Simulation summary

When the C-C pair (C$_{O}$–C$_{Al}$) in alpha-Al$_{2}$O$_{3}$ (charge -1, atom: C with 1 C at 1.32 Å and 2 O at 1.43 to 1.46 Å, part of the defect) is calculated with PBEsol ΔSCF on r2SCAN geometries (remark: such values missed their lab check; less sure, as charge may have moved towards the hole), the core-level C 1s binding-energy shift (relative to C on Al's site at charge +1) is -4.61 eV.
We ran PBEsol ΔSCF on r2SCAN+rVV10 geometries on a C atom (in C7H11HfN; bonded to H, 2 C and Hf; one of 5 alike) of the adsorbed product of the step O-Hf(C5H5)(NMe2)2* + H → O-Hf(C5H5)(NMe2)* + HNMe2 (earlier: HfCp(NMe2)3 binds at O-H and loses NMe2 as HNMe2) on SiO$_{2}$(101) (α-cristobalite, single SiOH: 4.9 nm⁻²) (coverage = 0.61/nm2) (remark: not checked against measurements; the product may have lower forms) and found that its core-level C 1s binding-energy shift (relative to C bonded to H, 2 C and Hf in gaseous HfCp(NMe2)3) is -0.27 eV.
We ran RPBE ΔSCF on r2SCAN+rVV10 geometries on a C atom (in C4MoO4; bonded to O and Mo, and to 3 Rh of the surface) of reacted Mo(CO)6 (split into C4MoO4 (on Rh) and 2 × CO (on Rh)) on clean Rh(111) (coverage = 1.01/nm2) (remark: not checked against measurements; other products may be lower) and found that its core-level C 1s binding-energy shift (relative to C bonded to O and Mo in gaseous hexacarbonylmolybdenum, after adding the adsorbate-free surface's work function) is -2.82 eV.
When a C atom (bonded to 2 H and 2 C; one of 2 alike) of intact adsorbed BuSH on clean Mo(110) (coverage = 0.89/nm2) is calculated with RPBE ΔSCF on r2SCAN+rVV10 geometries (remark: not checked against measurements; at best metastable, as a reacted form is lower; the hole is probably overscreened in this small cell; a charge-transfer final state, so the main line may lie higher), the core-level C 1s binding-energy shift (relative to C bonded to 2 H and 2 C in gaseous BuSH, 1.52 and 1.53 Å from its heavy neighbours, after adding the adsorbate-free surface's work function) is -1.00 eV.
We ran RPBE ΔSCF on r2SCAN+rVV10 geometries on a C atom (in CH3; bonded to 3 H, and to 3 W of the surface) of the adsorbed product of the step AlMe3 → AlMe2* + Me* on clean W(110) (coverage = 0.88/nm2) (remark: not checked against measurements; the product may have lower forms) and found that its core-level C 1s binding-energy shift (relative to C bonded to 3 H and Al in gaseous AlMe3, after adding the adsorbate-free surface's work function) is -0.18 eV.
We ran PBEsol ΔSCF on r2SCAN+rVV10 geometries on a C atom (in C2H4O; bonded to 3 H and C) of reacted MeCHO (inserted into a surface Si-Si bond) on Cl-covered Si(100)-p(2×1) with all dimers doubly occupied (one Cl per dimer Si) (coverage = 0.85/nm2) (remark: not checked against measurements; other products may be lower) and found that its core-level C 1s binding-energy shift (relative to C bonded to 3 H and C in gaseous MeCHO) is -1.63 eV.
We ran r2SCAN ΔSCF on HSE06 geometries on a C atom (bonded to 3 Si at 1.78 to 1.79 Å; 0.0 Å from the defect's centre; 0.9 Å into the 4H-SiC from the interface at the C face (000-1) of 4H-SiC) at a C dangling bond (backed by three Si) (charge -1; 0.9 Å into the 4H-SiC from the interface at the C face (000-1) of 4H-SiC) in a stack of atomistic model 4 of SiO$_{2}$ on the basal planes of 4H-SiC (remark: atoms' shifts narrowly missed their lab check; one small model of the interface) and found that its core-level C 1s binding-energy shift (relative to the mean line inside the 4H-SiC without the defect) is -2.07 eV.
When N on C's site next to Si on C's site in C (space group Fd-3m) (charge +1, atom: C with 3 C at 1.52 to 1.55 Å and 1 N at 1.54 Å, 1.5 Å from the defect) is calculated with PBEsol ΔSCF on r2SCAN geometries (remark: such values missed their lab check), the core-level C 1s binding-energy shift (relative to the perfect crystal) is 2.19 eV.
When a C atom (bonded to 3 H and Si; C-Si 1.86 Å; one of 5 alike) of intact adsorbed SiMe3(NHSiMe3) on bare a-InGaZnO$_{4}$ surface (coverage = 0.86/nm2) is calculated with PBEsol ΔSCF on r2SCAN+rVV10 geometries (remark: not checked against measurements; one small patch, and a learned potential made the glass; a bond of the surface opens), the core-level C 1s binding-energy shift (relative to C bonded to 3 H and Si in gaseous SiMe3(NHSiMe3)) is 0.19 eV.
When a C atom (bonded to H and 2 C; one of 5 alike) of intact adsorbed aniline on aminated monoclinic HfO2(001), with 3.8 bridging NH2 and 3.8 bridging OH per nm² (coverage 0.95 per nm²) is calculated with PBEsol ΔSCF on r2SCAN+rVV10 geometries (remark: not checked against measurements; the surface is metastable, as it has a lower form), the core-level C 1s binding-energy shift (relative to C bonded to H and 2 C in gaseous aniline, 1.39 and 1.40 Å from its heavy neighbours) is -0.50 eV.
We ran RPBE ΔSCF on r2SCAN+rVV10 geometries on a C atom (bonded to 3 H and N; C-N 1.45 Å; one of 3 alike) of intact adsorbed Al(NMe2)3 on (2×2)-O/Ru(0001) (0.25 ML, hcp hollow) (coverage = 0.99/nm2) (remark: not checked against measurements) and found that its core-level C 1s binding-energy shift (relative to C bonded to 3 H and N in gaseous Al(NMe2)3, after adding the adsorbate-free surface's work function) is -0.61 eV.
We ran RPBE ΔSCF on r2SCAN+rVV10 geometries on a C atom (bonded to 2 C and F; one of 2 alike) of intact adsorbed hexafluorobutadiene on bare NiSi(010), in the setting Pnma, whose b is the shortest axis (coverage 0.89 per nm²) (remark: not checked against measurements; the thin slab distorts; the surface is metastable, as it has a lower form; at best metastable, as a reacted form is lower) and found that its core-level C 1s binding-energy shift (relative to C bonded to 2 C and F in gaseous C4F6, after adding the adsorbate-free surface's work function) is -2.96 eV.